DFT-PBE run on Pb4HfZrTi2O12 in I4mm, no. 107 (remark: doubtful: it includes the strain energy of another functional's geometry) finished: E_mix (ref. Pb2ZrTiO6 and Pb2HfTiO6, both P4mm) = 0.420 meV/atom